crystal & space group & functional & electron mass (in the ab plane) [m_e] & electron mass (along c) [m_e] \\
\hline
Na$_{2}$PdO$_{6}$H$_{6}$ & No. 147 & r2SCAN+rVV10 & 2.2 & 1.4 \\